First-principles data

crystal & system & functional & remark & result \\
\hline
Mo(C₆H₆)₂(a) → Mo(C₆H₆)(a) + C₆H₆(a) on Mo(110) precovered with 9.1 × 10¹⁴ CO/cm² & simulation cell of 1.75 nm² in the surface plane & harmonic transition-state theory on optB88-vdW//rev-vdW-DF2 & the same calculation in rev-vdW-DF2 missed its lab check on clean surfaces' barriers; the program warned about an electronic state; the barrier may be too high, as the path starts above the reactants' lowest state; the path may rise further; only an estimate, as no saddle converged; may be too fast, as any rise to the separated fragments isn't counted & log10 k_f(200 °C) in s⁻¹ 2.9; log10 k_f(300 °C) in s⁻¹ 4.5; log10 k_f(400 °C) in s⁻¹ 5.7 \\
gas-phase dissociative electron attachment e⁻ + MgCp(SiMe3) → MgCp⁻ + SiMe3 & - & B2GP-PLYP-D3(BJ)//ωB97X-D3(BJ) & not checked against measurements & thermodynamic energy threshold E_thr at 0 K 1.51 eV \\
fluorinated anatase TiO2(101), with 5.2 terminal F and 5.2 bridging F per nm², after adsorbing 3.4 HF per nm² & 1.16 nm² cell & r2SCAN+rVV10 & a rebuilt layer, which a real surface needn't reach; from a provisional projection & initial-state average ICOHP of the back bonds to Ti left unbroken, for surface O that gains 1 added H neighbours -3.98 eV; final-state average ICOHP of the unbroken back bonds to Ti of surface O atoms having 1 added H neighbours -3.87 eV \\
gaseous WHF2 & name: difluorohydridotungsten & G0W0@ωB97X-D3(BJ)//ωB97X-D3(BJ) & not checked against measurements; a ground state's spin is unsure & IE of occupied level 7, numbered from the top with degenerate levels merged 15.6 eV; IE of occupied level 8, numbered from the top with degenerate levels merged 16.1 eV; IE of occupied level 9, numbered from the top with degenerate levels merged 16.7 eV; IE of occupied level 10, numbered from the top with degenerate levels merged 36.2 eV \\
Ag(111) (clean surface) & ordered monolayer of the carboxylic acid C7HF5O2 (R-COOH → RCOO* + ½ H2, R = pentafluorophenyl) & rev-vdW-DF2 & this kind of calculation missed its lab check & surface density that minimises the energy per adsorbed molecule (2.78, 3.47 and 3.97 compared) 3.97 molecules/nm² \\
NH₂N* → NH₂* + N* on Ir(100) & - & r2SCAN+rVV10//rev-vdW-DF2 & the same calculation in rev-vdW-DF2 missed its lab check & forward barrier E_a,fwd, referenced to the adsorbed reactant 0.60 eV \\
clean (010) surface of β-Ga₂O₃ & surface O atom (bonded to Ga, and to Cl of the adsorbate; 0.3 Å above the adsorbate-free surface's top heavy atom) beside reacted Cl2 (split into Cl (on O) and Cl (on Ga)), θ = 0.73 nm⁻² & r2SCAN ΔSCF on r2SCAN+rVV10 geometries & its lab check passed, but had no case like this; the surface is metastable, as it has a lower form; other products may be lower & initial-state term of ΔE_B(O 1s) relative to the substrate line 2.55 eV \\
N adatom on H-terminated Ge(111) (one H per top-layer Ge atom) & coverage 0.80 per nm², reacted: NH (with H from the surface, on Ge) & ωB97M-V//r2SCAN+rVV10 & not checked against measurements; other products may be lower & ΔE_ads, reactive, from the gas phase (exothermic < 0) -3.37 eV \\
amorphous indium-gallium oxide (1:2 In:Ga) & O atom (bonded to 1 In and 2 Ga; 2.84 Å from the defect) at an O vacancy (charge +2; the missing O was bonded to 2 In and 1 Ga; nearest metals Ga at 2.1 Å, In at 2.2 Å, In at 2.4 Å, Ga at 2.9 Å and Ga at 3.4 Å) & HSE06 on r2SCAN geometries & such values missed their lab check; a learned potential made the glass & C_Q (e²qQ/h) of ¹⁷O 4.91 MHz \\
amorphous multicomponent oxide with In, Ga and Zn cations in a mole ratio of 5:1:6 & In atom (bonded to 5 O; 3.58 Å from the defect) at two interstitial H from a split H2 (charge 0; as one H on metal and a hydroxyl; the metals nearest to either H are Zn at 1.7 Å, Zn at 1.8 Å, In at 2.7 Å, Zn at 2.7 Å and Zn at 2.7 Å) & r2SCAN & such values missed their lab check, which had only other elements; a learned potential made the glass & ¹¹⁵In NMR quadrupolar coupling parameter C_Q -125 MHz; quadrupolar asymmetry 0.49 \\
am-InGaZnO₄ with a surface OH concentration of 6.9 per nm² & C atom (bonded to 3 H and N; one of 6 alike) of intact adsorbed In(NMe2)3, θ = 0.86 nm⁻² & HSE06 ΔSCF on r2SCAN+rVV10 geometries & its lab check passed, but had no case like this; one small patch, and a learned potential made the glass; the surface is metastable, as it has a lower form & C 1s BE (vs. E_vac of the adsorbate-free surface, one-point calibration to experiment) 290.74 eV \\
NH₂/H-terminated Si(100)-(2×1) (one of each per dimer, all NH₂ on the same side of the dimer row) & band of the Si-N stretch of NH2 bonded to Si (4 modes per cell) at the reacting site before the step N-H* + HfCl4 → N-HfCl3* + HCl, lateral cell size 1.2 nm² & PBEsol & - & intensity-weighted mean harmonic frequency 800 1/cm \\